First-principles data

InGaZnO₄ in a low-density amorphous state at 4.75 g/cm³, O atom (bonded to 2 In and 1 Zn; 3.13 Å from the defect) at an O vacancy holding one H (charge -1; as H on metal; the missing O was bonded to 2 In and 1 Zn; nearest metals In at 1.4 Å, In at 2.4 Å, Zn at 2.6 Å, Ga at 3.1 Å and In at 3.7 Å)
functional: HSE06 on r2SCAN geometries
remark: such values missed their lab check; a learned potential made the glass; metals trap two of the electrons, and in HSE06 such forms are almost never as stable as charge +1
quadrupole coupling C_Q of ¹⁷O: 4.56 MHz